Compound	Symmetry	Functional	Real part of the relative permittivity at 633 nm	ε_2 at 633 nm
WIr2Zn	P4/mmm, tetragonal	DFT-r2SCAN	9.1	32
Ca5Pt4Au	P4/mmm, tetragonal	DFT-r2SCAN	-15	13
YRu2As2	I4/mmm, tetragonal	DFT-r2SCAN	6.8	16
Hf2TiAl	Pmma, orthorhombic	DFT-r2SCAN	-2.7	23
Y4CoB14	P4/mnc, tetragonal	DFT-r2SCAN	1.5	13
NiAuSb4	P2_1/c, monoclinic	DFT-r2SCAN	-2.0	40
Sr2Pt2Bi	C2/c, monoclinic	r²SCAN+rVV10	6.2	17
Y2RhIr3P4	P-4m2, tetragonal	DFT-r2SCAN	5.2	15
Y3Ni4Ge4	Immm, orthorhombic	DFT-r2SCAN	4.5	17
BaRhGa2	Pmmn	DFT-r2SCAN	-1.6	11
Y4PtAg3	Pmm2, orthorhombic	DFT-r2SCAN	-8.5	9.7
BaMg2Ag2Sn2	R-3m, rhombohedral	DFT-r2SCAN	9.3	16